Calculated properties

Al2B2P3N [P-6m2, No. 187] by rVV10 → formation energy per atom 0.15 eV atom⁻¹
Ni2Cu3 [Immm, No. 71] by DFT (PBEsol) → formation energy per atom 0.03 eV atom⁻¹